Computed values

With HSE, we obtain for p-type carriers in Cs1 Dy1 S2 (R-3m, No. 166) a S at carrier concentration 1e+18 cm⁻³ and T = 600 K of 677 μV K⁻¹, a S at carrier concentration 1e+19 cm⁻³ and T = 600 K of 479 μV K⁻¹, a S at carrier concentration 1e+20 cm⁻³ and T = 600 K of 286 μV K⁻¹ and a S at carrier concentration 1e+21 cm⁻³ and T = 600 K of 133 μV K⁻¹.